Within r2SCAN+rVV10//rev-vdW-DF2, the dissociation of adsorbed HCOOH into adsorbed HCOO and H on CO-precovered Mo(110) (10.7 CO per nm²) (1.12 nm² surface supercell) (remark: the same calculation in rev-vdW-DF2 missed its lab check on clean surfaces' barriers) is found to have an activation barrier from the adsorbed reactant of 0.86 eV, a reverse activation barrier from the separately adsorbed products of 1.84 eV and an energy of the transition state less that on the clean surface, both relative to the gas of 1.18 eV.
Within r2SCAN ΔSCF on r2SCAN+rVV10 geometries, a surface Ti atom (bonded to 5 O, and to O of the adsorbate; 0.7 Å below the adsorbate-free surface's top heavy atom) beside intact adsorbed hexafluoroacetylacetone (enol) on bare, unpassivated (101) surface of the anatase polymorph of TiO₂ (coverage = 0.86/nm2) (remark: its lab check passed, but had no case like this; at best metastable, as a reacted form is lower; less sure, as electrons probably drifted into a level that the hole pulls down; less sure for a transition metal in a compound) is found to have a core-level Ti 2p3/2 binding-energy shift (relative to the substrate's own line) of -0.04 eV and a final-state (screening) part of the Ti 2p3/2 shift (relative to the substrate's own line) of -0.04 eV.
Within rev-vdW-DF2, the reaction Si2H6* → 2 SiH3* on Ru/Si-terminated CsCl-type RuSi(110) precovered with 2.1 tmm per nm² (0.97 nm² cell, tmm: trimethylenemethane) (remark: not checked against measurements; an adsorbate has partly split; it may split as it lands) is found to have a reaction energy (each species adsorbed separately) of -0.41 eV.
Within hybrid DFT (HSE06), a beryllium-on-indium substitution in cubic In₂O₃ (charge 0, spin 1/2, on the In site with 6 O at a mean 2.19 Å, about C1 symmetry, nucleus: In with 6 O at 2.09 to 2.21 Å, 2.18 Å from the atom with the most spin) (remark: a lower, rearranged state exists; the isotropic part lacks core polarization) is found to have an isotropic ¹¹⁵In hyperfine coupling a of -107 MHz and an axial ¹¹⁵In hyperfine coupling b (A∥ = a + 2b) of -3.34 MHz.
Within RPBE//r2SCAN+rVV10, the ligand transfer F* + HBr → Br* + HF, which hands Br to a top Zr atom (originally bonded to 5 F and 3 O) on fluorinated m-ZrO₂(1̄11) with 18.0 F/nm² (surface unit cell of 1.33 nm²) (remark: not checked against measurements; the starting site has a lower form; the surface is metastable, as it has a lower form) is found to have an energy of the most strongly bound state found (relative to the separated reactants) of 0.60 eV.
the reaction Ir(EtCp)(CO)2* + O* → Ir(EtCp)(CO)* + CO2* on Ir(111) precovered with 7.4 O per nm² (1.61 nm² surface supercell) was studied in harmonic transition-state theory on RPBE//rev-vdW-DF2 (remark: may be too fast, as any rise to the separated fragments isn't counted), where its log10 of the forward rate constant in s⁻¹ (200 °C, per site at unit coverages) equals -7.5, its log10 of the forward rate constant in s⁻¹ (300 °C, per site at unit coverages) equals -3.9 and its log10 of the forward rate constant in s⁻¹ (400 °C, per site at unit coverages) equals -1.4.
an interstitial C atom close to the interface between SiO₂ and 4H-SiC(11̄00) (6.2 Å into the 4H-SiC from interface 2, bonded to 1 C + 2 Si at charge +2, bonded to 4 Si at charge -2, Fermi level at the VBM of 4H-SiC, against graphite) was studied in hybrid DFT (HSE06) (remark: one site in one model; its depth differs with its charge; not checked against measurements), where its formation energy (charge -1) equals 8.77 eV.
the surface reaction SiH₃Cl(ads) → SiH₃(ads) + Cl(ads) on Ni/Si-terminated NiSi(111) initially covered with PF₃ at 2.6 per nm² (1.16 nm² surface supercell) was studied in r2SCAN+rVV10//rev-vdW-DF2 (remark: the same calculation in rev-vdW-DF2 missed its lab check on clean surfaces' barriers), where its reverse activation barrier from the separately adsorbed products equals 2.24 eV.
Within DFT (r2SCAN), an In atom (bonded to 5 O; 3.59 Å from the defect) at interstitial H (charge +1; as a hydroxyl; nearest metals In at 2.6 Å, In at 2.7 Å, In at 2.7 Å, Ga at 2.8 Å and In at 3.0 Å) in amorphous phase of In-Ga-Zn-O with 3:2:1 cation stoichiometry (remark: not checked against measurements; a learned potential made the glass; without the cell's charged background, about 0.2 eV higher per unit of positive charge; with the core hole its sign may differ) is found to have an initial-state In 1s binding-energy shift (relative to its element's mean in the defect-free film) of 0.04 eV and an initial-state In 1s binding-energy shift (relative to the same atom without the defect) of 0.09 eV.
An O atom (in ClH2OSi; bonded to H and Si; donating an H bond to O) of the adsorbed product of the step O-SiHCl2* + H2O → O-SiHCl(OH)* + HCl (earlier: SiHCl3 binds at O-H and loses Cl as HCl) on amorphous InGaZnO4 with 6.9 OH per nm² (coverage 0.86 per nm²) was studied in r2SCAN+rVV10 (remark: one small patch, and a learned potential made the glass; the surface is metastable, as it has a lower form; the product may have lower forms), where its bond length O-H equals 0.99 Å, its bond length O-Si equals 1.60 Å, its hydrogen-bond length from H to its acceptor (donated to O) equals 1.65 Å and its height above the adsorbate-free surface's top heavy atom equals 1.3 Å.
Within r2SCAN+rVV10, the reaction SnCl4(g) → SnCl3* + Cl* (dissociative adsorption; SnCl3 goes to the Sn atom and Cl to the Ge atom) at neighbouring atoms of two dimers in one row (bare Ge and bare Sn) on otherwise hydrogen-covered germanium (001)-(2×1) surface (surface cell area 2.56 nm²) (remark: not checked against measurements) is found to have a reaction energy (from the separated reactants to the product) of -2.55 eV.
the wet-etch step in which aqueous OH⁻ and N(CH₃)₄⁺ together break the Si-Ge bond of the SiGe model SiH(GeH₃)₂-GeH₃ (with 3 extra water molecules treated explicitly, 1 mol L⁻¹ preassembled etchant, via an associative pathway) was studied in PBE0-D3(BJ)/SMD//B3LYP-D4 (remark: this method missed its lab check; no saddle was found, so a constrained structure stands in for it), where its Gibbs energy of the second transition state relative to the separated reactants (Si-Ge breaks, 25 °C) equals 45.5 kJ/mol.